Crystal & System & Method & Remark & Result \\
\hline
a free-standing (100) film of 6 cation layers cut from monoclinic (P21/c) HfO2 & with 2 H2O taken up on each face per 27 Å² cell & one-shot HSE06 on r²SCAN+rVV10 orbitals and geometries & not checked against measurements; sensitive to the arrangement of H; the k-mesh can miss a band edge & bulk-referenced electron affinity (average of the two surfaces) 2.14 eV \\
isolated slab with 6 metal-atom layers built from bulk ferroelectric Pca21 Hf$_{0.5}$Zr$_{0.5}$O$_2$ in the (001) orientation & 2 H$_2$O adsorbed per side and 1 H⁺ moved to the negative side from the positive side for every 26 Å², alternately stacked Hf and Zr planes, polar direction parallel to c & one-shot HSE06 on r²SCAN+rVV10 orbitals and geometries & not checked against measurements; sensitive to the arrangement of H; the k-mesh can miss a band edge & electron affinity from the bulk CBM at the positive polar surface 0.94 eV; bulk-referenced electron affinity (negative polarization face) 0.40 eV \\
freestanding ZrO$_2$ membrane with (100) faces and 6 cation layers, derived from the cubic Fm-3m polymorph & pristine surface, fixed symmetry & HSE06 on r²SCAN+rVV10 geometries & not checked against measurements; keeps its phase only while its symmetry is held; the k-mesh can miss a band edge & bulk-referenced electron affinity (average of the two surfaces) 3.67 eV \\